First-principles data

| crystal | space group | method | formation energy per atom [eV atom⁻¹] | measured |
|---|---|---|---|---|
| AlSeF | P-6m2 | r²SCAN+rVV10 | -2.0 | - |
| HfBaS3 | Pnma | DFT (r2SCAN) | -2.1 | - |
| K3P4F3 | P2/m | r²SCAN+rVV10 | -1.7 | - |
| SnZn2Au2 | I4/mmm | DFT (r2SCAN) | -0.1 | - |
| Al5Mo | R32 | DFT (r2SCAN) | -0.3 | - |
| paraelectric LiNbO3 | R-3c | DFT (r2SCAN) | -2.8 | LiNbO3 (R3c): formation enthalpy = -1338 kJ/mol |
| Rb2Se3 | Cmc2_1 | DFT (r2SCAN) | -1.0 | - |
| SnZnLi2 | F-43m | r²SCAN+rVV10 | -0.4 | - |
| MgNa2GeO4 | I-4 | DFT (r2SCAN) | -2.2 | - |
| Sn2K2O3 | I2_13 | DFT (r2SCAN) | -1.6 | - |
| BaNiO3-type ZrBaSe3 | - | r²SCAN+rVV10 | -1.9 | - |
| Rh2CaNa5Ge2 | P4mm | DFT (r2SCAN) | -0.4 | - |